Simulation summary

Formula  System  Functional  Result
gaseous LaCl3(OH2)⁻  doublet, anion of: aquatrichlorolanthanum  ωB97X-D3(BJ)  center-to-ligand d_min(La–Cl) 2.679 Å; maximum centre-to-ligand La–Cl distance 2.723 Å; d(La–O) 2.712 Å; narrowest Cl–La–Cl angle 108 °; largest Cl–La–Cl bond angle 120 °; narrowest Cl–La–O angle 70 °
gaseous LaCl3(OMe2)⁺  doublet, cation of: trichloro(dimethyl ether)lanthanum  ωB97X-D3(BJ)  center-to-ligand d_min(La–Cl) 2.539 Å; maximum centre-to-ligand La–Cl distance 2.717 Å; d(La–O) 2.433 Å; narrowest Cl–La–Cl angle 58 °; largest Cl–La–Cl bond angle 127 °; narrowest Cl–La–O angle 102 °
gaseous LaCl3(py)  py: pyridine  PBE0-D3(BJ)  shortest centre–ligand La–Cl bond length 2.599 Å; longest La–Cl distance from central atom to ligand 2.616 Å; d(La-N), centre to ligand 2.583 Å; partial charge on the central La from IAO population analysis 1.13 e; Bader charge of the central La atom 2.11 e
gaseous LaCl3(NH3)⁺  doublet, cation of: amminetrichlorolanthanum  ωB97X-D3(BJ)  center-to-ligand d_min(La–Cl) 2.526 Å; maximum centre-to-ligand La–Cl distance 2.724 Å; d(La–N) 2.638 Å; narrowest Cl–La–Cl angle 58 °; largest Cl–La–Cl bond angle 125 °; narrowest Cl–La–N angle 86 °